DFT results

Within r2SCAN+D3(BJ), a neutral indium vacancy (V_In) in In3Al3PAs5 (R3) (24 atoms per supercell) (remark: doubtful) is found to have a net spin moment of the cell of 1 μB.